1. Ti3Te, (111) film, about 7 Å thick, with Sn for the outermost Ti: MS1 work function Φ 3.9 eV
2. Sc₂Ni₂Si (Immm, orthorhombic), (1 0 0) slab, slab thickness = 3.9 Å: DFT (r2SCAN) work function Φ 3.8 eV
3. MgSc₂Ir (P4/mmm, tetragonal), (1 1 0) slab, slab thickness = 4.4 Å: DFT (r2SCAN) work function Φ 3.4 eV
4. Pt4Ni5, (100) film, about 8 Å thick ({110} on the underlying cubic axes), with Co for the outermost Ni: optPBE-vdW work function Φ 5.0 eV
5. VPt₂Pd₆ (Fmmm, orthorhombic), (1 0 0) slab, slab thickness = 7.7 Å: r2SCAN+SOC work function Φ 4.9 eV
6. ZrTiNbN3 (I4mm), (110) surface, 4.4 Å film: DFT-PBEsol work function Φ 3.0 eV
7. HfFeRhAl, slab cut parallel to the (110) plane, about 9 Å thick, with gallium in place of the outermost aluminum: DFT (r2SCAN) (remark: doubtful) work function Φ 4.3 eV
8. Hf₃NbN₄ (R3̄m, rhombohedral), (112̄0) slab, slab thickness = 6.3 Å: HISS work function Φ 3.2 eV
9. Ni2SnSb (P-6m2), (11-20) surface, 3.9 Å film: vdW-DF work function Φ 4.4 eV
10. Ta₅W₄Ru, slab cut parallel to the (110) plane, about 9 Å thick, with copper in place of the outermost ruthenium: DFT-PBEsol work function Φ 4.8 eV
11. Ta₂AuAl (I4/mmm, tetragonal), (1 0 0) slab, slab thickness = 3.9 Å: DFT (r2SCAN) work function Φ 4.1 eV
12. PtNiCu6 (C2/m), (010) surface, 9.1 Å film: DFT-PBEsol work function Φ 5.0 eV